- CoF* → Co* + F* on Co(0001): harmonic transition-state theory on r2SCAN+rVV10//rev-vdW-DF2 (remark: the same calculation in rev-vdW-DF2 missed its lab check on barriers) log10 of the forward rate constant in s⁻¹ at 200 °C 6.8, log10 of the forward rate constant in s⁻¹ at 300 °C 7.7, log10 of the forward rate constant in s⁻¹ at 400 °C 8.4, log10 of the reverse reaction rate per site in s⁻¹ at unit coverages and 300 °C 9.9
- reaction Ru(cyclo[C(CHCH3)CHCHCHCH])(EtCp)* → Ru(EtCp)* + cyclo[C(CHCH3)CHCHCHCH]* on Al-terminated RuAl(100): harmonic transition-state theory on optB88-vdW//rev-vdW-DF2 (remark: the same calculation in rev-vdW-DF2 missed its lab check on barriers; a bond is so stretched that an adsorbate may be little more than its pieces) log10 of the forward rate constant in s⁻¹ at 200 °C 11.7, log10 of the forward rate constant in s⁻¹ at 300 °C 11.9, log10 of the forward rate constant in s⁻¹ at 400 °C 12.0